Formula & System & Method & Remark & Ground-state Bader charge of W [e] & Bader charge on W in the core-hole state, including the charge of the hole [e] & Range of initial-state W 4f7/2 core-level shifts among like atoms (max − min) [eV] \\
\hline
bare W(110) & surface W atom (bonded to H and 10 W; level with the adsorbate-free surface's top heavy atom; one of 3 alike) beside reacted HF (split into F (on W) and H (on W)), coverage 0.88 per nm² & r²SCAN on r²SCAN+rVV10 geometries & other products may be lower & 0.07 & -0.50 & 0.07 \\